DFT results

Crystal  Space group  System  Functional  Remark  Result
gaseous ZnH(NEt2)  -  name: (diethylamido)hydridozinc  B2GP-PLYP-D3(BJ)//ωB97X-D3(BJ)  not checked against measurements  vertical IP 7.58 eV; first adiabatic ionization energy 7.38 eV
a-InGaZnO (In:Ga:Zn = 3:1:2)  -  O atom (bonded to 3 In and 1 Zn; 2.47 Å from the defect) at interstitial H (charge -1; as a hydroxyl; nearest metals Zn at 2.2 Å, In at 2.5 Å, In at 2.7 Å, Ga at 3.3 Å and Ga at 3.3 Å)  r2SCAN  such values missed their lab check; a learned potential made the glass; the structure isn't a minimum in HSE06; it may ionize in a larger cell; metals trap two of the electrons, and in HSE06 such forms are almost never as stable as charge +1; includes a lasting rearrangement of the glass  NQCC C_Q for ¹⁷O 2.00 MHz; quadrupolar asymmetry 0.72
amorphous InGaZnO4 quenched at 270 K/ps  -  O atom (bonded to 1 In and 2 Ga; 3.22 Å from the defect) (the higher in coupling of 2 such) at interstitial H (charge -1; as H on metal; nearest metals Zn at 1.7 Å, In at 1.9 Å, Ga at 2.9 Å, In at 3.1 Å and Ga at 3.5 Å)  HSE06 on r2SCAN geometries  such values missed their lab check; a learned potential made the glass; usually not the lowest form at this charge; includes a lasting rearrangement of the glass  NQCC C_Q for ¹⁷O 5.15 MHz
w-AlN  -  N-on-Al antisite defect, charge -3, spin 1/2, about C1 symmetry, nucleus: Al with 4 N at 1.81 to 1.90 Å, 2.33 Å from the atom with the most spin  HSE06  the isotropic part lacks core polarization  aluminum-27 A-tensor principal value closest to zero 1.96 MHz; principal ²⁷Al hyperfine coupling of second-largest magnitude 3.25 MHz; largest-magnitude principal value of the ²⁷Al hyperfine tensor 8.98 MHz
adsorbate-free Rh(100)  -  1.15 nm² cell  r2SCAN+rVV10  its electronic state is in doubt  vacuum level relative to the Fermi level 5.20 eV
a-HfO2/a-InGa3Zn2O8 interface with a nearby oxygen vacancy  -  2.5 Å into the amorphous InGa3Zn2O8 from interface 1, total charge 0, reaction: the O vacancy + H2 → 2 H on its cations  HSE06  one path at one site in one model; not checked against measurements  formation energy of the initial state from the neutral site and gas-phase H2 0.48 eV; apparent reaction barrier measured from the isolated neutral site and gaseous H2 1.89 eV; final-state energy relative to the isolated neutral site and gas-phase H2 0.49 eV
protonolysis reaction PtCl2(CO)2(g) + HCOOH(g) → Pt(HCOO)Cl(CO)2(g) + HCl(g)  -  -  ωB97M-V//ωB97X-D3(BJ)  -  Eckart tunnelling correction κ for the highest-energy TS at 100 °C 1; Eckart tunnelling correction κ for the highest-energy TS at 200 °C 1; Eckart tunnelling correction κ for the highest-energy TS at 300 °C 1; Eckart tunnelling correction κ for the highest-energy TS at 400 °C 1
gaseous NiCp2  -  -  PBE0-D3(BJ)  -  dipole moment 0.00 D; energy of the highest occupied molecular orbital -5.26 eV; calculated H-L gap 4.28 eV; ZPE 439.7 kJ/mol; standard molar entropy at 298 K 398 J/(mol K); harmonic vibrational frequency of the most intense IR band 796 1/cm
gas-phase ion-pair formation e⁻ + SnMe(NMe2) → SnMe⁺ + NMe2⁻ + e⁻  -  -  ωB97M-V//ωB97X-D3(BJ)  not checked against measurements  thermochemical threshold at 0 K 8.93 eV
gas-phase reaction Al(N(CH3)2)2(CH3O) → Al(N(CH3)2)(CH3N)(CH3O) + CH3  -  -  a collision-limit estimate on r2SCAN-D4//PBE0-D3(BJ) with Lindemann falloff  not checked against measurements  upper bound on the rate constant as log10(k/s⁻¹), 300 °C, 100 Pa N2 -10.0
the gas-phase dissociative electron attachment e⁻ + SiH2BrI → SiH2I + Br⁻  -  -  ωB97M-V//ωB97X-D3(BJ)  not checked against measurements  thermochemical threshold at 0 K 0.61 eV
Zr3O  R32  r2SCAN structure  r2SCAN  -  average carrier speed at the Fermi level 2.53 ×10⁵ m/s
gaseous Zn(SiMe3)2⁻  -  doublet, anion of: bis(trimethylsilyl)zinc  ωB97X-D3(BJ)  -  q_Hirshfeld(Zn) -0.08 e; Hirshfeld charge on each trimethylsilyl ligand -0.46 e; Hirshfeld spin population ρ_spin(Zn) 0.61; Hirshfeld spin population on each trimethylsilyl ligand 0.19
pyrrole adsorbed on bare monoclinic WO3(001)  -  coverage 0.92 per nm², intact  r2SCAN+rVV10  -  adsorption energy E_ads (negative = exothermic) -0.95 eV
ZrO2(-111) (monoclinic, initially bare) after O → S substitution at 1.5 nm⁻²  -  reaction O(surface) + H2S(g) → S(surface) + H2O(g), 1.33 nm² cell  rev-vdW-DF2//r2SCAN+rVV10  not checked against measurements  integral reaction energy at this coverage, averaged from zero coverage -0.29 eV; ΔE_r averaged over the coverage interval starting at 0.8 nm⁻² and ending at this coverage -0.22 eV
amorphous In-Ga-Zn oxide (In:Ga:Zn = 1:2:1)  -  In atom (neighbours O at 2.08, 2.14, 2.19, 2.21 and 2.35 Å; nearest metal Ga at 2.98 Å; 2.35 Å from the defect) at an O vacancy (charge +1; the missing O was bonded to 1 In, 2 Ga and 1 Zn; nearest metals Ga at 1.9 Å, Zn at 2.0 Å, In at 2.3 Å, Ga at 2.5 Å and Ga at 3.1 Å)  LAK on r2SCAN geometries  a learned potential made the glass; this form is never the stable one in HSE06  s-orbital spin population in the atom's PAW sphere 0.013 electrons; n_p↑ − n_p↓ within the atomic PAW sphere 0.011 electrons; d-projected spin population within the atomic PAW sphere 0.004 electrons
bare molybdenum(110)  -  reaction Mo(NtBu)2(NMe2)2 → Mo(NtBu)(NMe2)2* + NtBu* (Mo(NtBu)2(NMe2)2 = bis(tert-butylimido)bis(dimethylamido)molybdenum), 1.54 nm² cell  rev-vdW-DF2//r2SCAN+rVV10  not checked against measurements  ΔE_rxn (separated reactants → adsorbed products) -5.48 eV
amorphous In-Ga-Zn oxide (In:Ga:Zn = 2:1:3)  -  O atom (neighbours Ga at 1.86 Å (which has 4 O), Ga at 1.86 Å (4 O), In at 2.11 Å (4 O); 3.76 Å from the defect) at an O vacancy holding one H (charge 0; as H on metal; the missing O was bonded to 3 In and 1 Zn; nearest metals In at 2.0 Å, In at 2.1 Å, Zn at 2.4 Å, Zn at 3.2 Å and Zn at 3.2 Å)  HSE06 on r2SCAN geometries  a learned potential made the glass; it may ionize in a larger cell; this form is never the stable one in HSE06  s-orbital spin population in the atom's PAW sphere 0.009 electrons; n_p↑ − n_p↓ within the atomic PAW sphere 0.046 electrons
CCHCHCCHC adsorbed on the Ru(10-11) surface  -  -  rev-vdW-DF2  -  nearest surface Ru distance from adsorbate C 2.06 Å; longest carbon-carbon bond length in the adsorbate 1.46 Å; maximum C–H bond distance in the adsorbate 1.10 Å
F-43m GaAs with [Si_Ga] = 1.4×10²¹ cm⁻³ (6.25% of Ga sites)  -  periodic array of neutral dopants, at the undoped r2SCAN lattice, no spin-orbit coupling  LAK on r2SCAN geometries  not checked against measurements  n/N_D 1
4H-SiC  -  Si-site Au, on the hexagonal site of Si, net spin 3 μB at charge 0 and 2 μB at charge -1  r2SCAN + one-dimensional multiphonon theory with HSE06 coupling  other routes probably dominate; such values missed their lab check badly, and real capture can be far faster  σ_p(T = 300 K) for direct multiphonon capture of a hole at a defect of charge -1 2.2e-22 cm²
free-standing Hf0.5Zr0.5O2 slab (parent phase: monoclinic P21/c, orientation: (-111), cation layers: 5)  -  Hf and Zr in alternate planes, with 4 × (O replaced by 2 F) on each face per 44 Å² cell  one-shot HSE06 on r2SCAN+rVV10 orbitals and geometries  not checked against measurements  specific surface energy (mean of both faces, relative to the crystal and free HF and H2O at 0 K) -0.94 J/m2; energy with respect to the bulk monoclinic (P21/c) phase and isolated HF and H2O molecules at 0 K -257.4 meV per cation; total-energy change per oxygen atom of the bare film replaced by 2 F, with uptake of HF and release of H2O (exothermic if negative) -1.386 eV; ΔIP vs. bare film (bulk VBM reference, mean of both surfaces) 2.68 eV
first transition state for H3PO4-assisted hydrolysis of the Si–N bond in the silicon nitride cluster model Si(NH2)3-NHSi(OH)3 in aqueous solution  -  3 further explicit waters, etchant at 1 mol/L, associative path; at this point: Si-O forms  B3LYP-D4/C-PCM  -  Si–N(leaving group) distance 1.714 Å; magnitude of the imaginary wavenumber 130 1/cm; forming Si–O bond distance 2.407 Å; attack angle relative to the bond to the leaving group 87 degrees
N occupying the oxygen site in amorphous 2:1:2 In-Ga-Zn oxide  -  at an O site originally bonded to Zn at 1.98 Å, In at 2.08 Å, In at 2.09 Å, Fermi level at the conduction band minimum, against ½N2 and ½O2  HSE06  a learned potential made the glass; not checked against measurements, and a related check on crystals missed; a single hole may be bound too weakly; one site in one model  defect formation energy, q = 0 4.50 eV
the reaction C2H5* → C2H4* + H* on Si-terminated PtSi(011) (axes b < a < c)  -  -  harmonic transition-state theory on optB88-vdW//rev-vdW-DF2  the same calculation in rev-vdW-DF2 missed its lab check on barriers  200 °C forward rate constant, log10(k/s⁻¹) -2.4; 300 °C forward rate constant, log10(k/s⁻¹) 0.3; 400 °C forward rate constant, log10(k/s⁻¹) 2.2; base-10 logarithm of the per-site reverse rate constant in s⁻¹ at 300 °C and unit coverages -0.3
V_O containing one H in amorphous In_1Ga_3Zn_6O_x  -  charge -1, with H bonded to Ga at 1.54 Å, and 2.82 Å from the nearest O  r2SCAN  a learned potential made the glass; this method's wavenumbers just missed their lab check  ω_max of H (harmonic) 1964 1/cm; Bader charge of H -0.37 e
gas-phase reaction Sc(OEt)3 + NH3 → Sc(NH2)(OEt)2 + EtOH  -  -  ωB97M(2)//PBE0-D3(BJ)  not checked against measurements; the saddle lies below the separated products; the reactants first form a complex; the barrier from the reactants' complex may be much higher  single-step enthalpy of the transition state relative to separated reactants at 298 K -26.5 kJ/mol
amorphous In-Zn oxide (In:Zn = 1:1)  -  In atom (bonded to 5 O; 2.18 Å from the defect) at an O vacancy (charge +2; the missing O was bonded to 3 In and 1 Zn; nearest metals Zn at 2.1 Å, In at 2.2 Å, In at 2.5 Å, In at 2.7 Å and Zn at 3.4 Å)  HSE06 on r2SCAN geometries  such values missed their lab check, which had only other elements; a learned potential made the glass  ¹¹⁵In NQCC (C_Q) 321 MHz
gaseous carbon tetrafluoride (CF4)  -  F atom (bonded to C; one of 4 alike), isolated molecule  PBEsol ΔSCF on r2SCAN+rVV10 geometries  -  F 1s XPS binding energy on the vacuum scale with single-line experimental calibration 695.33 eV; F 1s XPS chemical shift referenced to the F atom bonded to H in the free HF molecule 1.02 eV
F occupying the oxygen site in amorphous 3:1:1 In-Ga-Zn oxide  -  at an O site originally bonded to Zn at 1.96 Å, Zn at 2.06 Å, In at 2.08 Å, Zn at 2.14 Å, Fermi level at the conduction band minimum, against ½F2 and ½O2  r2SCAN  a learned potential made the glass; not checked against measurements; one site in one model; the ion has left its site, so it's more like an interstitial near a neutral vacancy; in a larger cell the conduction band may take its electrons  defect formation energy, q = -1 0.29 eV
aqueous acid–base equilibrium [GeF2(OH)2(H2O)2] ⇌ [GeF2(OH)3]⁻ + H⁺ + H2O  -  -  ωB97M-V/SMD//B3LYP-D4 with 12 explicit outer waters plus a DLPNO-CCSD(T) correction found without them  the same calculation in ωB97M-V/SMD missed its lab check; the method's mean absolute error on like measurements is 1.9 log units  pK_a at 25 °C 0.0
cubic GaAs  F-43m, #216  in compression along [100], other stresses relaxed  r2SCAN  on a k-mesh that may miss the band edges  calculated band gap at 22% compressive strain 0.00 eV; calculated band gap at 24% compressive strain 0.00 eV; calculated band gap at 26% compressive strain 0.00 eV; calculated band gap at 28% compressive strain 0.00 eV